r2SCAN + one-dimensional multiphonon theory with HSE06 coupling gives the Zn<sub>Ga</sub>–V<sub>Ga</sub> complex in indium gallium zinc oxide (InGaZnO<sub>4</sub>) in P2/m, monoclinic (cation-ordered structure, total magnetic moment 1 μB for q = -1 and 0 μB for q = -2) (remark: one charge is never the lowest (negative U); the spin is unsure; the pair isn't bound at some charges; one vibration describes it poorly; such values missed their lab check badly, and real capture can be far faster) a direct multiphonon-emission cross section for conduction-band electron capture at 300 K, q = -1 of 1.4e-19 cm².